First-principles data

compound; symmetry; functional; result
Ba3Se2S; C2/c; r2SCAN+rVV10; "m_e* (DOS) 1.0 m₀; effective density of states in the conduction band at room temperature 2.5e+19 cm^-3; spacing of the two lowest CBs 0.45 eV; hole effective mass 0.91 m₀; valence band DOS mass 1.9 m₀; valence-band effective DOS at room temperature 6.7e+19 cm^-3"
Na2CdGe2S6; Cc; r²SCAN; "m_e* (DOS) 0.80 m₀; effective density of states in the conduction band at room temperature 1.8e+19 cm^-3; spacing of the two lowest CBs 0.00 eV; hole effective mass 1.7 m₀; valence band DOS mass 1.7 m₀; valence-band effective DOS at room temperature 5.7e+19 cm^-3"
KTlI2; R-3m; r2SCAN+rVV10; "m_e* (DOS) 0.49 m₀; effective density of states in the conduction band at room temperature 8.5e+18 cm^-3; spacing of the two lowest CBs 1.32 eV; hole effective mass 1.3 m₀; valence band DOS mass 1.3 m₀; valence-band effective DOS at room temperature 3.8e+19 cm^-3"
SmTbGeCl2; P3m1; r2SCAN+rVV10; "m_e* (DOS) 0.95 m₀; effective density of states in the conduction band at room temperature 2.3e+19 cm^-3; spacing of the two lowest CBs 2.42 eV; hole effective mass 0.99 m₀; valence band DOS mass 2.3 m₀; valence-band effective DOS at room temperature 8.8e+19 cm^-3"
AgPbInF6; P42nm; r²SCAN; "m_e* (DOS) 1.1 m₀; effective density of states in the conduction band at room temperature 3e+19 cm^-3; spacing of the two lowest CBs 0.16 eV; hole effective mass 7.5 m₀; valence band DOS mass 21 m₀; valence-band effective DOS at room temperature 2.4e+21 cm^-3"
Eu3As2S8; R-3c; r2SCAN+rVV10; "m_e* (DOS) 6.2 m₀; effective density of states in the conduction band at room temperature 3.9e+20 cm^-3; energy offset of the next same-spin conduction band 0.02 eV; ΔE to next VB (same spin) 0.00 eV"
CsOH·3H2O; P21/c; r2SCAN+rVV10; "m_e* (DOS) 0.46 m₀; effective density of states in the conduction band at room temperature 7.9e+18 cm^-3; spacing of the two lowest CBs 1.48 eV; hole effective mass 9.3 m₀; valence band DOS mass 11 m₀; valence-band effective DOS at room temperature 9.5e+20 cm^-3"
K3NdV2O8; P21/m; r²SCAN; "m_e* (DOS) 13 m₀; effective density of states in the conduction band at room temperature 1.1e+21 cm^-3; spacing of the two lowest CBs 0.03 eV; hole effective mass 12 m₀; valence band DOS mass 17 m₀; valence-band effective DOS at room temperature 1.7e+21 cm^-3"
Na3CeSc3Se8; R-3m; r2SCAN+rVV10; "m_e* (DOS) 33 m₀; effective density of states in the conduction band at room temperature 4.7e+21 cm^-3; spacing of the two lowest CBs 0.18 eV; hole effective mass 1.0 m₀; valence band DOS mass 2.4 m₀; valence-band effective DOS at room temperature 9.3e+19 cm^-3"
RbGdCl4; P-1; r2SCAN+rVV10; "m_e* (DOS) 43 m₀; effective density of states in the conduction band at room temperature 7e+21 cm^-3; energy offset of the next same-spin conduction band 0.01 eV; hole effective mass 4.0 m₀; valence band DOS mass 5.5 m₀; valence-band effective DOS at room temperature 3.2e+20 cm^-3"
Mn3FeS4; P-43m; r²SCAN; "m_e* (DOS) 0.94 m₀; effective density of states in the conduction band at room temperature 2.3e+19 cm^-3; energy offset of the next same-spin conduction band 0.25 eV; absolute energy difference between the majority- and minority-spin conduction band edges 0.83 eV; hole effective mass 3.7 m₀; valence band DOS mass 3.4 m₀"
Tl2AcBiS4; P2/m; r2SCAN+rVV10; "m_e* (DOS) 0.30 m₀; effective density of states in the conduction band at room temperature 4.2e+18 cm^-3; spacing of the two lowest CBs 0.47 eV; hole effective mass 0.49 m₀; valence band DOS mass 0.48 m₀; valence-band effective DOS at room temperature 8.3e+18 cm^-3"
Na5Co2O5; C2/c; r2SCAN+U; "m_e* (DOS) 14 m₀; effective density of states in the conduction band at room temperature 1.3e+21 cm^-3; energy offset of the next same-spin conduction band 0.00 eV; hole effective mass 6.6 m₀; valence band DOS mass 4.7 m₀; valence-band effective DOS at room temperature 2.6e+20 cm^-3"
Li3Tl2Br5; C2/m; r2SCAN+rVV10; "m_e* (DOS) 1.0 m₀; effective density of states in the conduction band at room temperature 2.5e+19 cm^-3; spacing of the two lowest CBs 0.86 eV; hole effective mass 0.74 m₀; valence band DOS mass 0.74 m₀; valence-band effective DOS at room temperature 1.6e+19 cm^-3"
CoScF5; C2/c; r2SCAN+U; "m_e* (DOS) 30 m₀; effective density of states in the conduction band at room temperature 4e+21 cm^-3; energy offset of the next same-spin conduction band 0.32 eV; valence band DOS mass 26 m₀; valence-band effective DOS at room temperature 3.3e+21 cm^-3; ΔE to next VB (same spin) 0.05 eV"
Hf2ZrGeO8; I-42m; r²SCAN; "m_e* (DOS) 9.8 m₀; effective density of states in the conduction band at room temperature 7.7e+20 cm^-3; spacing of the two lowest CBs 0.25 eV; hole effective mass 2.7 m₀; valence band DOS mass 4.1 m₀; valence-band effective DOS at room temperature 2.1e+20 cm^-3"